{"formula": "Al2NiLa", "sg": "Cmcm", "xc": "DFT-r2SCAN", "mean atomic volume [Å^3/atom]": 19.8}
{"formula": "MoPd2TlF6", "sg": "Fm-3m", "xc": "r2SCAN+U", "mean atomic volume [Å^3/atom]": 15.7}
{"formula": "W7Al", "sg": "Im-3m", "xc": "DFT-r2SCAN", "mean atomic volume [Å^3/atom]": 15.7}
{"formula": "MoOs", "sg": "Pm-3m", "xc": "DFT-r2SCAN", "mean atomic volume [Å^3/atom]": 15.0}
{"formula": "Tc2MnBaO6", "sg": "P4_2mc", "xc": "r2SCAN+U", "mean atomic volume [Å^3/atom]": 12.1}
{"formula": "TiMg4Ge3O12", "sg": "P1", "xc": "DFT-HSE06", "mean atomic volume [Å^3/atom]": 11.1}
{"formula": "PbGdLa", "sg": "P6_3/mmc", "xc": "DFT-r2SCAN", "mean atomic volume [Å^3/atom]": 32.0}
{"formula": "AuPbAgS2", "sg": "C2/c", "xc": "r2SCAN+rVV10", "mean atomic volume [Å^3/atom]": 23.6}
{"formula": "B7C2N7", "sg": "R3m", "xc": "DFT-r2SCAN", "mean atomic volume [Å^3/atom]": 5.9}
{"formula": "Al2VO8P", "sg": "P2_12_12", "xc": "DFT-r2SCAN", "mean atomic volume [Å^3/atom]": 16.3}
{"formula": "Bi2I3Cl3", "sg": "C2/c", "xc": "DFT (LDA)", "mean atomic volume [Å^3/atom]": 35.5}
{"formula": "MnFrF6", "sg": "Pbca", "xc": "r2SCAN+U", "mean atomic volume [Å^3/atom]": 17.8}